According to r²SCAN, Hg3CdS4 (space group P-43m) has a min. optical phonon freq. at Γ (imag. as negative) of 17.83 cm^-1.
At the GGA-PBEsol level, SrW2O6 (space group C2/m, no. 12) (-1.5% biaxial strain in the (001) plane, other dimensions held) shows a min. optical phonon freq. at Γ (imag. as negative) of 108.0 cm^-1.
At the vdW-DF3-opt2 level, AlB2P2Sb (space group P3m1) shows a formation enthalpy of 0.0 eV/atom.
At the SOGGA level, PbVO2H (space group P4/mmm, no. 123) (on the lattice of BaVO2H) shows a magnetization M of 0.3 μB/atom.